Computed values

crystal; system; method; remark; result
Si at the Σ3 (111)[1-10] symmetric tilt grain boundary in bcc W; substituting for W 2.9 Å from the boundary plane, one solute atom per 0.70 nm²; r2SCAN; this method missed its lab check; segregation energy from substitutional solution in bulk tungsten (negative when the solute is bound) -0.01 eV
amorphous In-Ga-Zn oxide (In:Ga:Zn = 1:2:1); Zn atom (bonded to 4 O at 1.90 to 2.08 Å), defect-free, quenched sample 4; HSE06 on r²SCAN geometries; "such values missed their lab check; a learned potential made the glass"; ⁶⁷Zn NMR quadrupolar coupling parameter C_Q -25.3 MHz